| Compound | System | Functional | Remark | Coating-induced work function change Δφ from the vacuum level shift under flat-band conditions [eV] |
|---|---|---|---|---|
| bare rutile SnO2(110) | ordered monolayer of the phosphonic acid C6H7O3P (R-PO(OH)2 → RPO3H* + H*, R = phenyl, H* on a surface anion), 4.66 molecules per nm², 2 per cell | r2SCAN+rVV10 on rev-vdW-DF2 geometries | this kind of calculation missed its lab check; sensitive to the slab's thickness; such changes were mostly too negative; not every molecule is bonded to the surface; protons moved, so the layer isn't quite the equation's product | -2.47 |